DFT results

Within r2SCAN+rVV10, a free-standing (111) film of 6 cation layers cut from monoclinic (P21/c) Hf0.5Zr0.5O2 (Hf and Zr in alternate planes, bare, doped with 1 Ge for Hf per 49 Å² cell, dopants in the second cation layer) (remark: not checked against measurements) is found to have an E_sol (from rutile GeO2, releasing m-HfO2) of 0.720 eV per Ge and a Δ(E_vac,near − E_vac,far) on doping (faces near to and far from the dopants) of 0.14 eV.